Within HSE06, near-interface oxygen vacancy in a-La$_2$O$_3$/a-SiO$_2$ (within a-SiO$_2$, 4.6 Å beyond interface 2, first shell of 2 Si) (remark: one site in one model; a metastable level; this method missed its lab check) is found to have a 0/-1 trap level above the valence band edge of amorphous La$_2$O$_3$ of 4.67 eV, an E$_{CBM}$(a-La$_2$O$_3$) − ε(0/-1) of 0.06 eV, a 0/-1 trap level above the valence band edge of amorphous SiO$_2$ of 6.88 eV, an E$_{CBM}$(a-SiO$_2$) − ε(0/-1) of 0.60 eV, a -1/-2 trap level above the valence band edge of amorphous La$_2$O$_3$ of 4.43 eV and an E$_{CBM}$(a-La$_2$O$_3$) − ε(-1/-2) of 0.29 eV.